DFT results

compound  case  method  remark  result
amorphous Si4N2O5  Si-site W (WSi), ⟨…⟩ over sites  HSE06  this method missed its lab check in oxides; a learned potential made the glass; HSE06 spreads holes too much in silica; often inside a band  vertical charge transition level above the VBM, charge +1 to +2 -0.69 eV; vertical charge transition level below the CBM, charge +1 to +2 6.14 eV
cobalt-molybdenum-phosphorus glass (71 at.% Co, 8 at.% Mo and 21 at.% P)  -  r2SCAN  a learned potential made the glass  cv (harmonic, 500 K) 0.428 J/g·K; cv (harmonic, 600 K) 0.433 J/g·K